compound; system; functional; remark; thermodynamic threshold energy at 0 K [eV]
the gas-phase dissociative ionization e⁻ + StBu → tBu + S⁺ + 2 e⁻; parent molecule: tert-butanethiyl radical; B2GP-PLYP-D3(BJ)//ωB97X-D3(BJ); not checked against measurements; 13.14
appearance of H⁺ from gaseous GeH2FCl under electron impact (co-products: GeHFCl + 2 e⁻); -; B2GP-PLYP-D3(BJ)//ωB97X-D3(BJ); not checked against measurements; 17.00
the gas-phase ion-pair formation e⁻ + ZnMe(hfac) → Zn(hfac)⁻ + CH3⁺ + e⁻; hfac: hexafluoroacetylacetonato; r²SCAN-D4//ωB97X-D3(BJ); not checked against measurements; 10.85
the gas-phase dissociative ionization e⁻ + Si(OMe)3(O2CH) → Si(OMe)3 + O2CH⁺ (rearranged) + 2 e⁻; -; PBE0-D3(BJ)//ωB97X-D3(BJ); not checked against measurements; 12.86
appearance of Cl⁺ from gaseous SiHCl2I under electron impact (co-products: SiHClI + 2 e⁻); -; r²SCAN-D4//ωB97X-D3(BJ); not checked against measurements; 17.50
gas-phase dissociative ionization e⁻ + GeMe2(NH2)2 → GeMe(NH2)2⁺ + CH3 + 2 e⁻; -; B2GP-PLYP-D3(BJ)//ωB97X-D3(BJ); not checked against measurements; 9.12
the gas-phase ion-pair formation e⁻ + SnH3(NCO) → SnH2(NCO)⁺ + H⁻ + e⁻; -; r²SCAN-D4//ωB97X-D3(BJ); not checked against measurements; 10.20
the gas-phase dissociative electron attachment e⁻ + TiEtCl → TiEt + Cl⁻; -; CCSD(T)//ωB97X-D3(BJ); not checked against measurements; 1.64
gas-phase dipolar dissociation e⁻ + Mo(C2H4)(CO)2 → Mo(CO)2⁻ + C2H4⁺ + e⁻; -; CCSD(T)//ωB97X-D3(BJ); "not checked against measurements; some of this molecule's thresholds have a large triples correction"; 10.98
dissociative electron ionisation of isolated GaCl2(OH) (products: GaCl2, OH⁺, 2 e⁻); -; r²SCAN-D4//ωB97X-D3(BJ); not checked against measurements; 17.07
gas-phase dissociative electron attachment e⁻ + SiMe3(acac) → SiMe3 + acac⁻; acac: acetylacetonato; ωB97M-V//ωB97X-D3(BJ); not checked against measurements; 1.57
MoHCl2⁻ formation by electron attachment to gas-phase MoHCl3 with loss of a neutral chlorine atom; -; r²SCAN-D4//ωB97X-D3(BJ); not checked against measurements; 1.73
the gas-phase ion-pair formation e⁻ + NiBr(NH2) → NiBr⁺ + NH2⁻ + e⁻; -; ωB97M-V//ωB97X-D3(BJ); "not checked against measurements; a ground state's spin is unsure"; 11.29
electron-induced dipolar dissociation of gaseous SnF4 into F⁻ and SnF3⁺; -; B2GP-PLYP-D3(BJ)//ωB97X-D3(BJ); not checked against measurements; 11.31
the gas-phase dissociative electron attachment e⁻ + Ru(C4H6)(CO)3 → Ru(C4H6)(CO)2⁻ + CO; ligand: butadiene; r²SCAN-D4//ωB97X-D3(BJ); not checked against measurements; 0.45
the gas-phase ion-pair formation e⁻ + MoHCl2 → MoHCl⁺ (rearranged) + Cl⁻ + e⁻; -; B2GP-PLYP-D3(BJ)//ωB97X-D3(BJ); not checked against measurements; 8.55
gas-phase ion-pair formation e⁻ + InBr3(NHMe2) → InBr2(NHMe2)⁺ + Br⁻ + e⁻; -; B2GP-PLYP-D3(BJ)//ωB97X-D3(BJ); not checked against measurements; 6.87
gas-phase dissociative ionization e⁻ + PH2(NMe2) → PH2⁺ + NMe2 + 2 e⁻; -; ωB97M-V//ωB97X-D3(BJ); not checked against measurements; 12.51
the gas-phase dissociative electron attachment e⁻ + Os(OH)2 → Os(OH)⁻ + OH; -; PBE0-D3(BJ)//ωB97X-D3(BJ); "not checked against measurements; a ground state's spin is unsure"; 3.20
Si(SiH3)Cl⁻ formation by electron attachment to gas-phase Si(SiH3)Cl2 with loss of a neutral chlorine atom; -; ωB97M-V//ωB97X-D3(BJ); not checked against measurements; 1.91
electron-impact dissociative attachment of BH(OH) gas forming B(OH) and H⁻; -; r²SCAN-D4//ωB97X-D3(BJ); not checked against measurements; 1.95
the gas-phase ion-pair formation e⁻ + Sn(NH2) → Sn⁺ + NH2⁻ + e⁻; -; B2GP-PLYP-D3(BJ)//ωB97X-D3(BJ); not checked against measurements; 9.44
gas-phase ion-pair formation e⁻ + ZnEt(OSiH3) → Zn(OSiH3)⁻ + C2H5⁺ + e⁻; -; B2GP-PLYP-D3(BJ)//ωB97X-D3(BJ); not checked against measurements; 9.00
appearance of F⁺ from gaseous Si(CF3)F2 under electron impact (co-products: Si(CF3)F + 2 e⁻); -; B2GP-PLYP-D3(BJ)//ωB97X-D3(BJ); not checked against measurements; 22.40